PBEsol predicts that La2Y2Sb3Bi (space group No. 139) has an energy of mixing from La4Sb3Bi and Y4Sb3Bi in the I4/mmm structure of 33.14 meV/atom.